Within r2SCAN+U shifted to the HSE06 gap, Ca3Co2Te2O12 in P1 is found to have a RI at 589 nm (vibration direction 43° from a) of 2.11, a 589 nm refractive index for polarization 5° off the c-axis of 2.16 and a refractive index at 589 nm for light polarized at 45° to b of 2.47.

Within r2SCAN shifted to the HSE06 gap, Pb2ZnTeO6 in C2/m is found to have a RI at 589 nm (along b) of 2.31, a RI at 589 nm (vibration direction 59° from a) of 2.31 and a 589 nm refractive index for polarization 23° off the c-axis of 2.33.

LaAl(BO3)2 in R-3 was studied in r2SCAN shifted to the HSE06 gap, where its refractive index at 589 nm (E ⊥ c) equals 1.77 and its index of refraction along c at a wavelength of 589 nm equals 1.72.

MgMnV(PO4)2F2 in P1 was studied in r2SCAN+U shifted to the HSE06 gap, where its 589 nm refractive index for polarization 29° off the c-axis equals 0.92, its refractive index at 589 nm for light polarized at 11° to b equals 1.51 and its RI at 589 nm (vibration direction 48° from a) equals 1.80.